First-principles data

Within r2SCAN, Na5PaS5 [C2/m] is found to have a hole eff. mass (5° from c) of 1.9 mₑ, a valence-band hole effective mass at an angle of 5° to the reciprocal axis a* of 4.4 mₑ and a hole effective mass along [010] of 4.5 mₑ. Within r2SCAN+rVV10, C18H8CuF4N2O4 [P-1] is found to have a hole effective mass at 18 degrees from the crystallographic a direction of 11 mₑ and an effective mass of holes in a direction inclined at 21° to [01−1] of 42 mₑ. Within r2SCAN, RbMnNpO6 [P312] is found to have a m* of holes parallel to the (001) plane of 5.1 mₑ and a mh* along c of 50 mₑ. Ba5I2O12 [Pnma] was studied in r2SCAN, where its hole effective mass along [010] equals 1.7 mₑ.